Computed values

[HSE06] cubic zinc peroxide, Cl_O: transition level above valence band (+1/0) = 1.01 eV, transition level below conduction band (+1/0) = 3.46 eV, transition level above valence band (0/-1) = 1.52 eV, transition level below conduction band (0/-1) = 2.95 eV
[HSE06] Al4(P2S6)3 (No. 5), v_Al, Wyckoff position 2a (0, 0.35, 0) (remark: further charges may be stable): transition level above valence band (0/-1) = 0.58 eV, transition level below conduction band (0/-1) = 2.62 eV, transition level above valence band (-1/-2) = 0.67 eV, transition level below conduction band (-1/-2) = 2.54 eV, transition level above valence band (-2/-3) = 1.23 eV, transition level below conduction band (-2/-3) = 1.97 eV
[HSE06] okayamalite (Ca2SiB2O7), F_O, Wyckoff position 4e at (0.36, 0.86, 0.75): transition level above valence band (+1/-1) = 6.15 eV, transition level below conduction band (+1/-1) = 1.58 eV
[HSE06] (10-11) BaMgNiF6 surface (No. 163), top layer F, then F and Ni, from the bulk band edges: electron affinity = 1.4 eV